Calculated properties

We ran r²SCAN on WVGeSi$_{3}$ (Amm2) and found that its electronic density of states near the Fermi level (within about 0.2 eV) is 0.312 states/eV per atom.
When Mo incorporated on the Ti sublattice (Mo$_{Ti}$) in SnAlTi$_{2}$ (P4/mmm) (site fraction 1/16) is calculated with PET-OMat-S (machine-learned potential), the substitutional energy is 1.05 eV.
We ran HSE06 on In$_{2}$Sc$_{2}$S (R$\bar{3}$m) (remark: doubtful: it includes the strain energy of another functional's geometry) and found that its E$_{f}$ is -1.00 eV/atom.
We ran GGA-PBEsol on a neutral Ni-on-Hf antisite (Ni$_{Hf}$) in Ni$_{2}$TiHfGe$_{4}$ (P4mm) (32-atom host supercell) and found that its electronic density of states near the Fermi level (within about 0.4 eV) is 0.622 states/eV per atom.